Calculated properties

| Compound | Case | Functional | Remark | Energy relative to 0.5 rock-salt MgO + 0.5 wurtzite ZnO [meV per formula unit] |
|---|---|---|---|---|
| superlattice of alternating (110) layers of rock-salt MgO and ZnO | period of 1 + 1 cation planes, relaxed to zero stress | HSE06 on r2SCAN+rVV10 geometries | not checked against measurements | 125.4 |